DFT results

Within r2SCAN+rVV10, trisilylamine adsorbed on hydroxylated monoclinic HfO2(001), with 7.6 bridging OH per nm² (molecular adsorption, coverage 0.95 nm⁻²) is found to have a shortest H(adsorbate)-Hf(surface) bond length of 1.97 Å, a shortest Si(adsorbate)-O(surface) bond length of 1.70 Å, a maximum change in Si–H bond length upon adsorption of 0.258 Å and a maximum change in Si–N bond length upon adsorption of 0.104 Å.